First-principles data

Calculations on CsFr3BrCl3 in Amm2, No. 38 with DD-r2SCANH yield a computed E_gap of 7.23 eV.

With r2SCANh, we obtain for Sr4CrFeO6 in C2/m (remark: doubtful: the step to a band edge, which was taken from another method's bands, may not hold here) a computed E_gap of 1.54 eV.

Calculations on alpha-cristobalite GeO2 in P41212 (-2% uniaxial strain along [100]) with DD-RSH-CAM yield a computed E_gap of 8.25 eV. When unstrained GeO2 (amorphous) is measured, the optical gap is 5.63 eV.

Calculations on Mo3SSe5 in Cm, No. 8 ((001) in-plane biaxial strain of +1.5%, no out-of-plane cell relaxation) with LDA yield a computed E_gap of 0.86 eV.

Calculations on ordered Sn0.75Ge0.25O2 in Immm, No. 71 (-1.6% (001) biaxial strain) with HSE06 yield a computed E_gap of 3.36 eV.

With HSE06, we obtain for intermetallic Ir3Ni in P4/mmm, No. 123 a computed E_gap of 0.00 eV.

Calculations on the iridium silicide Ir3Si2 in P-3m1, No. 164 with vdW-DF3-opt1 yield a computed E_gap of 0.00 eV.

With HSE06+D3(BJ), we obtain for C4H5N3Se5 in P-1, No. 2 a computed E_gap of 1.83 eV.

With HSE06, we obtain for the iron cobalt platinum nitride FeCo2PtN in P4/mmm, No. 123 ((001) in-plane biaxial strain of +2%, no out-of-plane cell relaxation) a computed E_gap of 0.00 eV.

Calculations on Fe2Cr3O12 in P21/c (on the lattice of Fe2Se3O12) with r2SCAN yield a computed E_gap of 1.12 eV.

With B3PW91, we obtain for AsPTe3 in C2/m (remark: doubtful) a computed E_gap of 0.74 eV.

With HSE06, we obtain for the tin fluoride SnF2 in P4/nmm, No. 129 (in the PbF2 lattice) a computed E_gap of 4.26 eV.

Calculations on intermetallic Ru4NiCu3Al8 in Amm2, No. 38 ((010) in-plane biaxial strain of +1%, no out-of-plane cell relaxation) with r2SCAN yield a computed E_gap of 0.00 eV.

With HSE06, we obtain for intermetallic K4Au4SnPb in C2, No. 5 a computed E_gap of 0.00 eV.

Calculations on Ce3Pt4Ge2Si2 in Immm (at 6 GPa) with HSE06 yield a computed E_gap of 0.00 eV.

With HSE06, we obtain for Al2ZnSiN4 in I-42m, No. 121 (in the ZnAl2GeN4 lattice) a computed E_gap of 4.55 eV.